Calculated properties

[vdW-DF-cx] HfSSe [P3m1, trigonal], isolated sheet, 1-layer-thick film (remark: doubtful: it includes the strain energy of another functional's geometry): heat of formation = -1.5 eV per atom
[DFT (PBEsol)] MgFe2O3, (001) film, about 13 Å thick: average DOS within approximately ±0.2 eV of the Fermi level = 0.535 states/eV per atom, spin polarization near the Fermi level = -86.18 %, maximum site-projected spin moment = 3.552 Bohr magnetons